HISS gives the point defect Ni_{Cu} in SnCuCa in P4/nmm, tetragonal (on 1 of 8 sublattice sites) an electronic density of states near the Fermi level (within about 0.4 eV) of 0.393 states/eV per atom.